Calculated properties

Crystal; Symmetry; Method; Volume [Å³ per atom]
PbRh4O8; R-3m, #166; DFT (r2SCAN); 14
GaAlSiS4; I-4, #82; DFT (r2SCAN); 25